{"compound": "CaFe3O(PO4)3", "space_group": "P21/m", "method": "r2SCAN+U", "K0 [GPa]": 102}
{"compound": "CsNd3Te4", "space_group": "P63/mmc", "method": "r2SCAN+rVV10", "average surface energy of the equilibrium crystal shape [J m⁻²]": 0.58, "Wulff area fraction of the main facet family [%]": 51, "Wulff shape flatness": 1.3, "elongation of the Wulff polyhedron": 1, "sphericity (Wulff construction)": 0.91, "nanoparticle formation energy (size 5 nm) [eV per atom]": -1.515}
{"compound": "NiRu", "space_group": "Pmmn", "system": "(110)-oriented surface", "method": "DFT (r2SCAN)", "surface energy per unit area [J m⁻²]": 2.39}
{"compound": "HfSnN2", "space_group": "R-3m", "method": "DFT (r2SCAN)", "volume per atom [Å³/atom]": 14.8}
{"compound": "NaMg11Hf11TiB48", "space_group": "P6/mmm", "method": "DFT (PBEsol)", "theoretical density [g cm⁻³]": 6.70, "energy relative to competing phases [meV/atom]": 52, "total density of states (TDOS) at EF [per eV per atom]": 0.11}
{"compound": "SbTe5", "space_group": "C2221", "method": "r2SCAN+rVV10", "theoretical density [g cm⁻³]": 5.99, "energy relative to competing phases [meV/atom]": 40, "cohesive energy of the solid [eV per atom]": 2.57}
{"compound": "PdGa2S4", "space_group": "P2/c", "method": "DFT (r2SCAN)", "computed lowest direct bandgap [eV]": 0.63}
{"compound": "TlCuMg17Cd5S24", "space_group": "P1", "method": "r2SCANh", "computed electronic band gap [eV]": 1.77}
{"compound": "La4Ir11", "space_group": "C2/m", "method": "DFT (r2SCAN)", "K0 [GPa]": 182}
{"compound": "Ni2ZnGe3", "space_group": "Pn-3m", "system": "(111)-oriented surface, no spin", "method": "DFT (r2SCAN)", "electron work function [eV]": 4.62}
{"compound": "Nb3C2O2", "space_group": "P-3m1", "method": "DFT (r2SCAN)", "theoretical density [g cm⁻³]": 6.71, "cohesive energy of the solid [eV per atom]": 7.10, "total density of states (TDOS) at EF [per eV per atom]": 0.34}
{"compound": "CoGaAl2O6", "space_group": "P2/c", "system": "(100)-oriented surface, no spin", "method": "DFT (r2SCAN)", "ionization energy [eV]": 6.49}
{"compound": "Sc8Co12ZnSi3", "space_group": "P-3m1", "method": "DFT (r2SCAN)", "remark": "the magnetic order is undecided", "maximum local magnetic moment [μ_B]": 1.57, "saturation magnetization [T]": 0.00, "modulus of the electron spin polarization P(EF) [%]": 0.00, "FM stabilisation energy against the most favourable competing order [meV per magnetic atom]": -2}
{"compound": "TiGe", "space_group": "I41/amd", "experiment": "TiGe (orthorhombic, Pmm2): density 5.86 g/cm³", "method": "DFT (r2SCAN)", "theoretical density [g cm⁻³]": 6.24, "energy relative to competing phases [meV/atom]": 41, "cohesive energy of the solid [eV per atom]": 4.89, "total density of states (TDOS) at EF [per eV per atom]": 0.48}
{"compound": "Pb3Ru3O10", "space_group": "I41/amd", "method": "DFT (r2SCAN)", "maximum local magnetic moment [μ_B]": 1.07, "saturation magnetization [T]": 0.00, "modulus of the electron spin polarization P(EF) [%]": 0.00}
{"compound": "HfW4Te8", "space_group": "F-43m", "method": "r2SCAN+rVV10", "theoretical density [g cm⁻³]": 9.43, "energy relative to competing phases [meV/atom]": 277, "cohesive energy of the solid [eV per atom]": 4.67}
{"compound": "TaAlGe", "space_group": "Cmcm", "method": "DFT (PBEsol)", "ΔEf [eV per atom]": -0.20}
{"compound": "K2NiF4-type Ca2GeO4", "method": "DFT (r2SCAN)", "modulus of rigidity [GPa]": 96, "Young's modulus [GPa]": 239}
{"compound": "CuNbF8", "space_group": "P-1", "system": "(001) surface", "method": "HSE06, with the vacuum from r2SCAN+rVV10", "ionization energy (HSE06) [eV]": 11.77, "E_vac − E_CBM (HSE06, most stable face) [eV]": 7.93}
{"compound": "Sc3Ti5N8", "space_group": "R-3m", "method": "DFT (r2SCAN)", "ΔEf [eV per atom]": -2.03}
{"compound": "K6Li3Al3Sb2As4", "space_group": "C222", "method": "r2SCAN+rVV10", "theoretical density [g cm⁻³]": 3.19, "energy relative to competing phases [meV/atom]": 55, "cohesive energy of the solid [eV per atom]": 2.89}
{"compound": "orthorhombic ZnGeN2", "space_group": "Pna21", "method": "DFT (r2SCAN)", "theoretical density [g cm⁻³]": 6.07, "energy relative to competing phases [meV/atom]": -229, "cohesive energy of the solid [eV per atom]": 4.07}
{"compound": "NbCoAl", "space_group": "Cmcm", "method": "DFT (r2SCAN)", "maximum local magnetic moment [μ_B]": 1.56, "saturation magnetization [T]": 0.49, "modulus of the electron spin polarization P(EF) [%]": 19, "FM stabilisation energy against the most favourable competing order [meV per magnetic atom]": 13}
{"compound": "Hf3GeSi5", "space_group": "Cmcm", "method": "DFT (PBEsol)", "ΔEf [eV per atom]": -0.64}